Computed values

Compound & Symmetry & Case & Theory & Remark & Result \\
\hline
Hf2ZrS6 & - & 2D sheet, +2% equibiaxial in-plane strain & DFT (PBEsol) & doubtful & energy relative to the unstrained structure 8.446 meV atom⁻¹ \\
NaLi2F3 & I4/mmm, tetragonal & - & DFT (PBE) & - & CBM effective mass 0.72 m_0 \\